RuCo2Ni3Al6 (space group I4mm, tetragonal), neutral Ni monovacancy (site 2 of 3), 24-site supercell, all Δμ = 0 relative to the elemental phases by rev-vdW-DF2 (remark: doubtful: it includes the strain energy of another functional's geometry) -> formation energy 1.53 eV
FeTi2O5 (space group Cmcm, orthorhombic), neutral native O interstitial, 48-site supercell, all Δμ = 0 relative to the elemental phases by DFT-PBEsol -> formation energy -0.59 eV
ordered Hf0.5Ti0.5Al (space group P4/mmm, tetragonal), neutral antisite Al on the Ti sublattice, 32-site supercell, all Δμ = 0 relative to the elemental phases by DFT-HSE06 (remark: doubtful: it includes the strain energy of another functional's geometry) -> formation energy -0.14 eV
Ti12ZnGa3 (space group P4/mmm), neutral Zn-on-Ti antisite (site 2 of 5), 32-atom cell, from the pure elements by DFT-r2SCAN -> formation energy -0.05 eV
Sc2ZnO4 (space group R3m), neutral Sc vacancy (6-fold site), 28-atom cell, from the pure elements by DFT-HSE06 (remark: doubtful: it includes the strain energy of another functional's geometry) -> formation energy 13.72 eV
TlCdSbBr6 (space group P312, trigonal), neutral H at an interstitial site, 27-site supercell, all Δμ = 0 relative to the elemental phases by DFT-r2SCAN -> formation energy 1.64 eV
ordered In0.6Al0.4Sb (space group Cm, monoclinic), neutral antisite In on the Sb sublattice (site 3 of 3), 30-site supercell, all Δμ = 0 relative to the elemental phases by rSCAN (remark: doubtful: it includes the strain energy of another functional's geometry) -> formation energy 1.94 eV
Mg3Y2 (space group P4/mmm, tetragonal), neutral Y monovacancy (8-fold site), supercell of 40 atoms, under yttrium-rich conditions by DFT-r2SCAN -> formation energy 1.89 eV
Ge7Si4C (space group Cm, monoclinic), neutral antisite Ge on the Si sublattice (site 4 of 4), 36-site supercell, all Δμ = 0 relative to the elemental phases by r2SCAN+SOC (remark: doubtful: it includes the strain energy of another functional's geometry) -> formation energy 0.00 eV
CaCu7O12 (space group Im-3, cubic), neutral C at an interstitial site, 40-site supercell, all Δμ = 0 relative to the elemental phases by DFT-r2SCAN -> formation energy -0.80 eV
NaSO2Br (space group P21/m, monoclinic), neutral Na monovacancy, 30-site supercell, all Δμ = 0 relative to the elemental phases by DFT-PBEsol -> formation energy 4.11 eV
ordered Ta0.2Nb0.8C (space group R-3m, rhombohedral), neutral C monovacancy (site 2 of 3), 40-site supercell, all Δμ = 0 relative to the elemental phases by PET-OMAD-S (machine-learned potential) -> formation energy -0.08 eV